First-principles data

Calculations on the reaction SiH2I2* → SiH2I* + I* on Ni-terminated δ-Ni2Si(100) (b < a < c) with 22.9 Ni per nm² preadsorbed (simulation cell of 1.05 nm² in the surface plane) with r2SCAN+rVV10//rev-vdW-DF2 (remark: the same calculation in rev-vdW-DF2 missed its lab check on clean surfaces' barriers; may include the slab's own magnetism; an adsorbed state may be short-lived; the saddle is mainly another motion than the bond's breaking; further bonds break past the saddle) yield a reverse barrier referenced to the products adsorbed separately of 2.85 eV.
With detailed balance with unit sticking on optB88-vdW//rev-vdW-DF2, we obtain for Al(Me-amd)Cl2 adsorbed on Al/Cu-terminated θ-CuAl2(101) (Me-amd: N,N'-dimethylacetamidinate) (remark: the same calculation in rev-vdW-DF2 missed its lab check on binding energies; some starts fell apart, so it may be short-lived) a base-10 logarithm of the desorption rate constant in s⁻¹ at 200 °C of 2.7, a base-10 logarithm of the desorption rate constant in s⁻¹ at 300 °C of 5.5 and a base-10 logarithm of the desorption rate constant in s⁻¹ at 400 °C of 7.5.
With rev-vdW-DF2, we obtain for an ordered monolayer of the thiol C18H38S (R-SH → RS* + ½ H2, R = octadecyl) on bare (0001)-oriented titanium surface (3.85 molecules per square nanometre, with 2 in the computational cell) (remark: not checked against measurements; r2SCAN+rVV10's magnetism here may be an artefact) a bare-surface work function Φ0 of 4.59 eV.
Calculations on the etch step (*N)SiF3 + HCl(g) + H2O(g) → *NH + H2O(g) + SiClF3(g) (HCl breaking the last Si-N back bond, with H2O as the proton's relay; once the site has reacted with 2 HF; the site also has a dative bond) on β-Si3N4(0001) with 6.0 NH2 and 6.0 NH per nm² (1.50 nm² cell) with RPBE//r2SCAN+rVV10 (remark: r2SCAN+rVV10 missed its lab check on barriers; a higher saddle may lie on the way; other bonds change too; the reference surface relaxed to a lower form; the saddle covers only a later part of the step) yield a reaction barrier with respect to the adsorbed reactant of 1.32 eV, an ETS relative to the separated reactants of 0.67 eV and a largest cumulative energy rise from any state to a later one on the reaction and desorption pathway of 1.32 eV.
Calculations on one Re atom on a substrate-free 1T-PtS2 single layer with an isolated S vacancy in the upper atomic plane of S (adsorbed from above) with r2SCAN+rVV10 yield a Bader effective charge of Re, positive for electron loss of 0.75 e, a Hirshfeld magnetic moment of Re of 2.92 μB, a total spin moment of the cell of 3 μB and a nearest-neighbor Re–Pt distance of 2.49 Å.
With r2SCAN ΔSCF on r2SCAN+rVV10 geometries, we obtain for an N atom (bonded to 2 C and Mo, and to Hf of the surface; one of 2 alike) of intact adsorbed Mo(NtBu)2(NMe2)2 on hydroxylated monoclinic HfO2(-111), with 2.3 terminal OH and 2.3 bridging OH per nm² (coverage 0.57 per nm²) (remark: not checked against measurements) a ΔEB(N 1s) vs. N bonded to 2 C and Mo in gas-phase Mo(NtBu)2(NMe2)2 of -0.27 eV, an initial-state part of the N 1s shift (relative to N bonded to 2 C and Mo in gaseous Mo(NtBu)2(NMe2)2) of 0.64 eV and a final-state (screening) part of the N 1s shift (relative to N bonded to 2 C and Mo in gaseous Mo(NtBu)2(NMe2)2) of -0.91 eV.
With rev-vdW-DF2, we obtain for the CO adsorbate on the silicon-terminated (111) face of NiSi2 already covered by 10.4 additional silicon atoms per square nanometer (simulation cell of 1.15 nm² in the surface plane) (remark: this method missed its lab check on clean surfaces; it binds differently on the clean surface) a weakening of adsorption relative to the clean surface (positive if weaker) of 0.05 eV.
Calculations on the reaction O-WCl5* + NH3 → O-WCl4(NH2)* + HCl (co-reactant's ligand exchange; following O-H* + WCl6 → O-WCl5* + HCl; the grafted W is bonded to one O of the surface) on (101) surface of α-cristobalite SiO2 with 4.9 Q³ silanols per nm² (periodic cell with a 1.63 nm² cross section) with transition-state theory on RPBE//r2SCAN+rVV10 (remark: r2SCAN+rVV10 missed its lab check on barriers; this method's largest rise lies between other states) yield a log10 of the rate constant (s⁻¹) for reaction from the adsorbed state at 300 °C of 2.1 and a log10 of the rate constant (s⁻¹) for reaction from the adsorbed state at 400 °C of 3.7.
With r2SCAN+rVV10 on rescaled r2SCAN geometries, we obtain for C trapped at a vacancy of V in V2N (P-31m) (C next to 6 V, host N displaced off the lattice sites, including the vacancy's formation, C taken from CH4 with release of H2, removed V referred to the pure element) (remark: not checked against measurements; a site further from the vacancy may bind it more) an energy of solution ΔE_sol (ZPE not included) of 3.99 eV and a ZPE-corrected solution energy (ZPE from r2SCAN) of 3.45 eV.
With LAK ΔSCF on r2SCAN geometries, we obtain for a Zn atom (neighbours O at 1.93, 1.94 and 2.00 Å; H at 1.69 Å; nearest metal Ga at 2.90 Å; 1.69 Å from the defect) at interstitial H (charge -1; as H on metal; nearest metals Zn at 1.7 Å, Ga at 1.8 Å, Ga at 2.7 Å, Zn at 2.8 Å and Zn at 3.0 Å) in amorphous gallium-zinc oxide (1:2 Ga:Zn) (remark: not checked against measurements; a learned potential made the glass; usually not the lowest form at this charge; includes a lasting rearrangement of the glass; without the cell's charged background, about 0.2 eV higher per unit of positive charge) a Zn 2p binding energy relative to the average for zinc in the defect-free film of -0.03 eV.
With HSE06 ΔSCF on r2SCAN+rVV10 geometries, we obtain for a C atom (in C2H6N; bonded to 3 H and N; one of 2 alike) of the adsorbed product of the step Hf(NMe2)4 → Hf(NMe2)3* + NMe2* on clean InP(110) surface (adsorbed at a surface density of 0.68 × 10¹⁴ per cm²) (remark: not checked against measurements; the product may have lower forms) a carbon 1s core-electron binding-energy shift relative to C bonded to 3 H and N in gaseous Hf(NMe2)4, averaged over 8 such atoms of -1.39 eV.
Calculations on the aqueous cleavage of the Si-O bond of Si(OH)3-OB(OH)2 (a cluster model of borosilicate glass) by H3PO4 with H3O⁺ (3 further explicit waters, etchant at 1 mol/L, its parts already together, associative path) with ωB97M-V/SMD//B3LYP-D4 (remark: this method missed its lab check) yield a gas-phase ΔEel part of the activation Gibbs energy at 25 °C of -56.4 kJ/mol, a continuum solvation contribution to ΔG‡ at 25 °C of 33.4 kJ/mol, a ΔZPE term of the free-energy barrier ΔG‡ at 25 °C of 22.0 kJ/mol, a thermal enthalpy term in the activation free energy at 25 °C of -8.9 kJ/mol and a ΔG‡ − ΔH‡ at 25 °C (entropic term, −TΔS‡) of 75.7 kJ/mol.